Computed values

A (010)-oriented surface of InAl$_{3}$AsBi$_{3}$ (Cm, no. 8) (thickness t = 8.9 Å) was studied in GGA-PBEsol, where its E$_{vac}$ − E$_{CBM}$ equals 3.96 eV.
Bi2FeRuO6 (R3) was studied in GGA-PBEsol (remark: doubtful: it includes the strain energy of another functional's geometry), where its energy of mixing ΔE$_{mix}$ (reference states: BiRuO$_{3}$ and BiFeO$_{3}$, both in space group R3c) equals -3.876 meV/atom.
FeNi3B2 (Fmm2) was studied in GGA-PBEsol (remark: not the ground state), where its electronic density of states near the Fermi level (within about 0.2 eV) equals 0.788 states/eV per atom, its degree of spin polarisation around E$_{F}$ equals -25.98 % and its largest local spin magnetic moment μ$_{spin}$ equals 1.629 μ_B.
Within DFT-LDA, a sheet of Janus SnSSe (P3m1) (2 layers) (remark: doubtful) is found to have an E$_{vac}$ − E$_{CBM}$ of 5.74 eV.